At the r2SCAN meta-GGA level, the (10-11) surface of TaCo₆Ge₆ [P6/mmm] (11.2 Å thick layer) shows an avg. NN distance rNN of 2.380 Å, a distance between the top and bottom atomic planes of the slab of 10.17 Å and a shortest nearest-neighbor distance of 2.247 Å.
According to r²SCAN+rVV10, a sheet of AuTlBr4 [C2/m] (4 layers) has an avg. NN distance rNN of 2.606 Å, a thickness excluding van der Waals radii of 22.79 Å and an average spacing between neighboring layers of 6.436 Å.
According to r2SCAN meta-GGA, the (110) surface of inverse Heusler Fe₂CoSi [F-43m] (5.9 Å thick layer) has an avg. NN distance rNN of 2.389 Å, a distance between the top and bottom atomic planes of the slab of 4.226 Å and a shortest nearest-neighbor distance of 2.372 Å.
At the r2SCAN meta-GGA level, the (10-10) surface of ZrNb₂CN₂ [P-3m1] (5.5 Å thick layer) shows an avg. NN distance rNN of 2.037 Å, a distance between the top and bottom atomic planes of the slab of 4.228 Å and a shortest nearest-neighbor distance of 2.021 Å.
At the DFT (PBEsol) level, a slab cut parallel to the (11-20) plane of MgZn₂P₂ (slab thickness of about 8 Å, indexed in the ordered cell, Zn atoms nearest the surface replaced with Cd) shows an avg. NN distance rNN of 2.490 Å, a thickness excluding van der Waals radii of 6.291 Å and a nearest-neighbor distance between a substituted site and the rest of the film of 2.572 Å.
At the r2SCAN meta-GGA level, the (10-10) surface of ScPdP [P-62m] (22.6 Å thick layer) shows an avg. NN distance rNN of 2.531 Å, a distance between the top and bottom atomic planes of the slab of 21.51 Å and a shortest nearest-neighbor distance of 2.440 Å.
At the r2SCAN meta-GGA level, the (110) surface of Au₃Cu₂Ge [P4/mmm] (8.8 Å thick layer) shows an avg. NN distance rNN of 2.655 Å, a distance between the top and bottom atomic planes of the slab of 6.860 Å and a shortest nearest-neighbor distance of 2.597 Å.
At the r2SCAN meta-GGA level, the (11-20) surface of BaPd₂Ge [R-3m] (6.5 Å thick layer) shows an avg. NN distance rNN of 2.685 Å, a distance between the top and bottom atomic planes of the slab of 4.814 Å and a shortest nearest-neighbor distance of 2.496 Å.
According to r2SCAN meta-GGA, the (11-20) surface of Pt₃Pd₂Zn₄ [P-3m1] (8.5 Å thick layer) has an avg. NN distance rNN of 2.564 Å, a distance between the top and bottom atomic planes of the slab of 6.675 Å and a shortest nearest-neighbor distance of 2.538 Å.
At the r2SCAN meta-GGA level, the (101) surface of Ti₃ZnAl₂ [P4/mmm] (10.8 Å thick layer) shows an avg. NN distance rNN of 2.738 Å, a distance between the top and bottom atomic planes of the slab of 9.795 Å and a shortest nearest-neighbor distance of 2.630 Å.
According to DFT (PBEsol), a slab cut parallel to the (110) plane of TbPd₂Sn (thickness ~10 Å, Pb replacing the outermost Sn atoms) has an avg. NN distance rNN of 2.808 Å, a thickness excluding van der Waals radii of 7.673 Å and a nearest-neighbor distance between a substituted site and the rest of the film of 2.887 Å.
At the r2SCAN meta-GGA level, Ag₅AuIn₄Sb₄ [P-1] shows an avg. NN distance rNN of 2.793 Å, a mean nearest-neighbour (NN) distance of gold for a coordination number of 7 of 2.865 Å and a mean nearest-neighbour (NN) distance of silver for a coordination number of 7 of 2.888 Å.